Simulation summary

We ran r2SCAN+rVV10 on an N atom (bonded to 2 C and Hf; one of 2 alike) of intact adsorbed Hf(NMe2)4 on bare Pd(111) (coverage 0.95 per nm²) and found that its bond length N-C is 1.45 Å, its bond length N-Hf is 2.04 Å and its height above the adsorbate-free surface's top heavy atom is 3.6 Å.

When the P$_\text{Si}$–N$_\text{i}$ center in 4H-SiC (4H, q = +1, C1 defect symmetry) is calculated with PBEsol at r2SCAN's lattice, the bond length N-C (at the defect) is 1.361 Å and the mean distance from P to 3 C neighbours (for the defect's P) is 1.775 Å.

When an N atom (in a molecule with no bond to the surface; bonded to C and W; one of 2 alike) of intact adsorbed W(NtBu)2(NMe2)2 on β-Si$_3$N$_4$(0001) surface with 6.0 NH$_2$ and 6.0 NH groups per nm² (θ = 0.67 nm⁻²) is calculated with r2SCAN+rVV10, the bond length N-C is 1.44 Å, the bond length N-W is 1.77 Å and the height above the adsorbate-free surface's top heavy atom is 3.9 Å.

When an N atom (in C6H18N3Ta; bonded to 2 C and Ta; one of 3 alike) of the adsorbed product of the step O-H* + O-Ta(NMe2)4* → (O)2Ta(NMe2)3* + HNMe2 (earlier: Ta(NMe2)5 binds at O-H and loses NMe2 as HNMe2) on amorphous SiO$_2$ surface at a coverage of 4.1 OH per nm² (θ = 0.69 nm⁻²) is calculated with r2SCAN+rVV10 (remark: one small patch, and a learned potential made the glass; the surface is metastable, as it has a lower form; the product may have lower forms), the bond length N-C is 1.46 Å, the bond length N-Ta is 1.98 Å and the height above the adsorbate-free surface's top heavy atom is 2.1 Å.

We ran r2SCAN+rVV10 on an N atom (in C4H12N2Sb; bonded to 2 C and Sb; one of 2 alike) of the adsorbed product of the step Si-H* + Sb(NMe2)3 → Si-Sb(NMe2)2* + HNMe2 on H–Si(100)(2×1) with one Si–H bond per dimer atom (θ = 0.85 nm⁻²) (remark: the product may have lower forms) and found that its bond length N-C is 1.45 Å, its bond length N-Sb is 2.05 Å and its height above the adsorbate-free surface's top heavy atom is 2.8 Å.

When an N atom (bonded to 2 C and Zr, and to Al of the surface) of intact adsorbed Zr(NMe2)4 on amorphous Al$_2$O$_3$ surface at a coverage of 7.2 OH per nm² (θ = 0.45 nm⁻²) is calculated with r2SCAN+rVV10 (remark: one small patch, and a learned potential made the glass; the surface is metastable, as it has a lower form; at best metastable, as a reacted form is lower), the bond length N-C is 1.47 Å, the bond length N-Zr is 2.32 Å, the bond length N-Al (to the surface) is 1.95 Å and the height above the adsorbate-free surface's top heavy atom is 0.1 Å.

When an N atom (in C5H14NOSn; bonded to 2 C and Sn, and to Ga of the surface) of the adsorbed product of the step O-Sn(iPr)(NMe2)2* + H2O → O-Sn(iPr)(NMe2)(OH)* + HNMe2 (earlier: Sn(iPr)(NMe2)3 binds at O-H and loses NMe2 as HNMe2) on amorphous InGaZnO$_4$ surface at a coverage of 6.9 OH per nm² (θ = 0.86 nm⁻²) is calculated with r2SCAN+rVV10 (remark: one small patch, and a learned potential made the glass; the surface is metastable, as it has a lower form; the product may have lower forms), the bond length N-C is 1.48 Å, the bond length N-Sn is 2.23 Å, the bond length N-Ga (to the surface) is 1.98 Å and the height above the adsorbate-free surface's top heavy atom is 0.7 Å.